Computed values

With HSE06, we obtain for oxygen vacancy with incorporated fluorine near the interface between amorphous SiO2 and the amorphous InGaZnO4 beneath it (depth in a-InGaZnO4 = 0.8 Å, relative to interface 1) (remark: one site in one model; a lower structure may be missing; not checked against measurements) a reaction energy of passivation with F2 as the atomic reservoir, E_F at midgap of amorphous InGaZnO4 (negative if exothermic) of -3.58 eV and a DFT reaction energy of HF passivation with 1/2 H2 by-product, E_F at mid-gap in amorphous InGaZnO4 (negative values exothermic) of -0.67 eV.